When Ni₃Si [Pm3̄m] (L1₂, sheared along [112̄] on (111), normal and other shear stresses relaxed) is calculated with r²SCAN, the ΔV/V0 at shear strain γ = 1.4% is 0.0 % and the ΔV/V0 at shear strain γ = 3.5% is 0.1 %.
We ran rev-vdW-DF2 on the loss of one H atom from adsorbed NH₃ to the Al/Ru-terminated RuAl(110) surface, leaving NH₂* and H* and found that its nitrogen-hydrogen distance in the activated complex (bond being broken) is 1.41 Å, its imaginary frequency of the transition state (magnitude, rigid slab) is 1116 cm^-1, its net Bader charge of the adsorbate at the transition state is -0.35 e and its ΔZPE‡ (forward) is -0.18 eV.
We ran G0W0@ωB97X-D3(BJ)//ωB97X-D3(BJ) on gaseous In(Me-amd) (name: (N,N'-dimethylacetamidinato)indium) (remark: not checked against measurements) and found that its electron binding energy of occupied level 14, numbered downward from the highest with degenerate levels taken together is 22.6 eV, its electron binding energy of occupied level 15, numbered downward from the highest with degenerate levels taken together is 23.2 eV, its electron binding energy of occupied level 16, numbered downward from the highest with degenerate levels taken together is 23.4 eV, its electron binding energy of occupied level 17, numbered downward from the highest with degenerate levels taken together is 23.5 eV, its electron binding energy of occupied level 18, numbered downward from the highest with degenerate levels taken together is 26.2 eV and its electron binding energy of occupied level 19, numbered downward from the highest with degenerate levels taken together is 28.7 eV.
We ran B3LYP-D4/C-PCM on the second transition state in the aqueous cleavage of the Si-O bond of SiF3-OHf(OH)3 (a cluster model of a silicate of Hf) by acid hydrolysis with H3O⁺ (3 further explicit waters, etchant at 1 mol/L, associative path; at this point: 2 H transfers) and found that its Si–O(leaving group) distance is 1.675 Å and its magnitude of the imaginary frequency ν‡ is 594 cm^-1.
We ran r²SCAN on r²SCAN+rVV10 geometries on a surface Al atom (bonded to 6 O; 1.6 Å below the adsorbate-free surface's top heavy atom) beside reacted H2S (split into SH (on Al) and H (on O)) on hydroxylated α-Al₂O₃(11̄02) (4.1 terminal OH/nm², 4.1 bridging OH/nm²) (coverage 0.82 × 10¹⁴ cm⁻²) (remark: other products may be lower) and found that its Q_Bader of Al (ground state) is 2.51 e and its Bader charge of Al with the core hole (hole charge included) is 2.96 e.
When the P-Sn pair (PSi–SnSi) in low quartz (SiO₂) (μ_tot(q = +1) = 0 μB, μ_tot(q = 0) = 1 μB) is calculated with HISS, the ΔQ in the one-dimensional configuration coordinate diagram (+1/0) is 6.80 amu^½ Å and the max. atomic displacement, +1/0 is 0.78 Å.
When the AlI₂–H bond-breaking step AlHI₂* → AlI₂* + H* on Al-terminated D023-ZrAl₃(110) is calculated with harmonic transition-state theory on r²SCAN+rVV10//rev-vdW-DF2 (remark: the same calculation in rev-vdW-DF2 missed its lab check on barriers), the lg(k_fwd/s⁻¹) at 200 °C is 9.7, the lg(k_fwd/s⁻¹) at 300 °C is 10.4, the lg(k_fwd/s⁻¹) at 400 °C is 10.8, the lg(k_rev/s⁻¹) at 300 °C, site-normalised, unit coverages is 11.5 and the log10 of the fraction of gas-phase collisions with the surface that lead to reaction at 300 °C is 0.0.
We ran HSE06 (relaxed in HSE06) + transition-state theory with r²SCAN prefactors on O-vacancy defect in amorphous Ga₂O₃ (site average) (remark: a learned potential made the glass; not checked against measurements) and found that its order of magnitude (log10) of the per-second rate of the vacancy's lowest-barrier move at 100 °C, charge state +2 is 4.5.
We ran harmonic transition-state theory on rev-vdW-DF2 on the reaction Rh(CH2CHCH2)* → Rh* + CH2CHCH2* on Al/Rh-terminated RhAl(110) precovered with 3.0 Cl per nm² (1.01 nm² cell) (remark: this method missed its lab check on clean surfaces' barriers; the layer rearranges into a higher form than its reference, and a lower one may exist; DFT didn't follow the whole path) and found that its lg(k_fwd/s⁻¹) at 200 °C is 2.5, its lg(k_fwd/s⁻¹) at 300 °C is 4.3 and its lg(k_fwd/s⁻¹) at 400 °C is 5.6.
When an O atom (neighbours Ga at 1.82 Å (which has 4 O), Zn at 1.93 Å (4 O), Zn at 1.94 Å (4 O)) in amorphous Ga-Zn oxide (Ga:Zn = 2:1) (defect-free, quenched sample 2, 1 eV broadening, energy scale calibrated to ZnO's measured peak) is calculated with LAK with a full core hole on r²SCAN geometries (remark: such values missed their lab check; a learned potential made the glass), the oxygen K-edge XAS onset (0.25 Mb cross-section threshold) is 532.31 eV, the O K-edge XAS centroid (528–548 eV) is 538.30 eV, the E_peak (O K-edge XAS, peak 1 of 2) is 535.0 eV and the O K-edge XAS peak position (peak 2 of 2) is 542.5 eV.
We ran BEEF-vdW + harmonic transition-state theory on rescaled rev-vdW-DF2 geometries and vibrations on N penetration into γ-TiAl through its Al-terminated (110) surface (indices of the four-atom cell, 1.5 N atoms/nm², from its most stable site on the surface to that up to 2.15 Å deep) (remark: not checked against measurements) and found that its decadic logarithm of the 200 °C rate coefficient in s⁻¹ is -5.0, its decadic logarithm of the 300 °C rate coefficient in s⁻¹ is -1.8 and its decadic logarithm of the 400 °C rate coefficient in s⁻¹ is 0.4.
When Ge on La's site next to interstitial O in hexagonal La2O3 [P-3m1] (in its lowest form at each charge) is calculated with r²SCAN (remark: the pair may not be bound; not checked against measurements), the lowest of the three principal elastic dipole components, charge +1, Fermi level pinned to the VBM (positive = lattice dilation) is -11.8 eV, the middle principal elastic dipole moment at charge +1, Fermi level at VBM (sign convention: positive expands the crystal) is -5.5 eV and the largest elastic dipole eigenvalue at charge +1, Fermi energy at the valence-band maximum (positive if the lattice expands) is 6.0 eV.
When dissociation of Ir(acac)(CO)₂* into Ir(CO)₂* and acac* on Ir(211) holding 5.5 H adatoms per nm² (1.82 nm² cell, acac: acetylacetonate) is calculated with harmonic transition-state theory on r²SCAN+rVV10//rev-vdW-DF2 (remark: the same calculation in rev-vdW-DF2 missed its lab check on clean surfaces' barriers; may be too fast, as any rise to the separated fragments isn't counted), the log10 of the reactive sticking coefficient at 300 °C, neglecting site blocking by the layer is 0.0.
We ran rev-vdW-DF2 on NH₂NH* on Ru(101̄5) bearing 2.4 pre-adsorbed N,N′-dimethylacetamidinate (Me-amd) ligands per nm² (1.69 nm² cell, Me-amd: N,N'-dimethylacetamidinate) and found that its shortest N–Ru bond length between adsorbate and surface is 2.11 Å, its N–H bond length in the adsorbate is 1.03 Å and its N–N bond distance in the adsorbate is 1.45 Å.
When brittle cleavage parallel to the (100) crystallographic plane of Pt₃Ti [Pm3̄m] (Cu₃Au-type, interplanar spacing 1.96 Å at the cut, Pt/Ti mixed layer exposed on one fracture surface, Pt layer on the other) is calculated with r²SCAN, the normal traction Tn at rigid opening δ = 0.15 Å is 17.9 GPa, the normal traction Tn at rigid opening δ = 0.3 Å is 28.5 GPa, the normal traction Tn at rigid opening δ = 0.45 Å is 33.6 GPa, the normal traction Tn at rigid opening δ = 0.6 Å is 34.8 GPa, the normal traction Tn at rigid opening δ = 0.8 Å is 32.6 GPa and the normal traction Tn at rigid opening δ = 1.05 Å is 26.7 GPa.
We ran DD-RSH-CAM on Sn at the As position (SnAs) in luzonite-type Ga₃AlAs₄ (atomically ordered alloy) (remark: this method missed its lab check) and found that its (+1/0) thermodynamic transition level above the valence band edge is 0.16 eV, its (+1/0) thermodynamic transition level below the conduction band edge is 1.73 eV, its (0/-1) thermodynamic transition level above the valence band edge is 0.47 eV and its (0/-1) thermodynamic transition level below the conduction band edge is 1.42 eV.